Calculated properties

L12 NbRu3 | GGA-PBEsol | density of electronic states g(E) within roughly 0.2 eV on either side of the Fermi level: 1.093 states/eV per atom | Fermi velocity averaged over the Fermi surface: 4.962 10⁵ m/s
Zr2CN in No. 12, +3.6% biaxial strain in the (001) plane | DFT-LDA | density of electronic states g(E) within roughly 0.2 eV on either side of the Fermi level: 0.281 states/eV per atom
PtS2 in P63/mmc | optB88-vdW | density of electronic states g(E) within roughly 0.2 eV on either side of the Fermi level: 0.678 states/eV per atom | E − E_1T: 565.2 meV/atom
rutile VO2 in No. 136 | GGA-PBE | density of electronic states g(E) within roughly 0.2 eV on either side of the Fermi level: 0.515 states/eV per atom | spin polarization near the Fermi level: 96.48 % | maximum local spin moment: 1.051 μB
SbO2 in No. 141 | PBE+D3 | density of electronic states g(E) within roughly 0.2 eV on either side of the Fermi level: 0.236 states/eV per atom
Ta2MoSi6 in C222 | SCAN | density of electronic states g(E) within roughly 0.2 eV on either side of the Fermi level: 0.280 states/eV per atom
HfZrN in No. 65 | WC | density of electronic states g(E) within roughly 0.2 eV on either side of the Fermi level: 0.467 states/eV per atom
HfZrAs3Se in No. 99 | GGA-PBE | density of electronic states g(E) within roughly 0.2 eV on either side of the Fermi level: 0.191 states/eV per atom
Pd2Pb3 in No. 164 | LAK | density of electronic states g(E) within roughly 0.2 eV on either side of the Fermi level: 0.422 states/eV per atom
LiRh in No. 187, on the lattice of LiPt | GGA-PBEsol | density of electronic states g(E) within roughly 0.2 eV on either side of the Fermi level: 0.961 states/eV per atom
Co2Ni2GeSi3 in No. 6 | r²SCAN | density of electronic states g(E) within roughly 0.2 eV on either side of the Fermi level: 0.311 states/eV per atom
HfNb2VC4 in No. 160, -1% biaxial strain in the (0001) plane | rev-vdW-DF2 | density of electronic states g(E) within roughly 0.2 eV on either side of the Fermi level: 0.394 states/eV per atom | energy relative to the unstrained structure: 3.852 meV/atom | mean in-plane stress σ∥ (positive = tensile): -5.903 GPa
ZrMoS4 in P2/m, at 8 GPa | optB88-vdW | density of electronic states g(E) within roughly 0.2 eV on either side of the Fermi level: 0.574 states/eV per atom
HfNb3WC5 in No. 160 | r²SCAN | density of electronic states g(E) within roughly 0.2 eV on either side of the Fermi level: 0.291 states/eV per atom
Al3AsS3 in No. 160 | GGA-PBEsol | density of electronic states g(E) within roughly 0.2 eV on either side of the Fermi level: 0.425 states/eV per atom
SnSi4C2Ge3 in No. 8, +2% uniaxial strain along [001] | GFN1-xTB (tight binding) | density of electronic states g(E) within roughly 0.2 eV on either side of the Fermi level: 0.029 states/eV per atom | energy relative to the unstrained structure: 3.849 meV/atom | σ_uniaxial (tensile > 0): 3.402 GPa
NiAs-type MoN in P63/mmc, +3% biaxial strain in the (0001) plane | GGA-PBE | density of electronic states g(E) within roughly 0.2 eV on either side of the Fermi level: 0.505 states/eV per atom | Fermi velocity averaged over the Fermi surface: 6.409 10⁵ m/s | energy relative to the unstrained structure: 33.64 meV/atom | mean in-plane stress σ∥ (positive = tensile): 16.79 GPa
Pt3PdGe2Si2 in No. 6 | GGA-PBEsol | density of electronic states g(E) within roughly 0.2 eV on either side of the Fermi level: 0.267 states/eV per atom
NbIn7 in No. 229 | GGA-PBEsol | density of electronic states g(E) within roughly 0.2 eV on either side of the Fermi level: 0.861 states/eV per atom
MoSi2 in No. 225 | GGA-PBE | density of electronic states g(E) within roughly 0.2 eV on either side of the Fermi level: 0.821 states/eV per atom | Fermi velocity averaged over the Fermi surface: 4.189 10⁵ m/s | relative energy vs. the P6222 polymorph: 808.2 meV/atom
Ti2HfMoC4 in No. 10, +2.4% uniaxial strain along [001] | GGA-PBE | density of electronic states g(E) within roughly 0.2 eV on either side of the Fermi level: 0.396 states/eV per atom | energy relative to the unstrained structure: 8.726 meV/atom | σ_uniaxial (tensile > 0): 10.58 GPa
V2WMo in Fm-3m | r²SCAN | density of electronic states g(E) within roughly 0.2 eV on either side of the Fermi level: 0.733 states/eV per atom | Fermi velocity averaged over the Fermi surface: 6.022 10⁵ m/s
Ba2CuSe3 in No. 174 | PBEsol+D3+SOC | density of electronic states g(E) within roughly 0.2 eV on either side of the Fermi level: 0.959 states/eV per atom
ZrSnSe3Te, sheet | r²SCAN+rVV10+SOC | density of electronic states g(E) within roughly 0.2 eV on either side of the Fermi level: 0.167 states/eV per atom